At the r2SCAN+rVV10 level, La6SbP2Te3 [C2/m] shows a Te 5p-band center vs. E_F (occupied states) of -3.54 eV.
According to DFT-r2SCAN, IrRuBaP2 [I-4m2] has a partial DOS of Ba 5d states at E_F per eV and Ba atom of 0.42, a partial DOS of Ru 4d states at E_F per eV and Ru atom of 0.34, a partial DOS of Ir 5d states at E_F per eV and Ir atom of 0.23 and a partial DOS of P 3p states at E_F per eV and P atom of 0.19.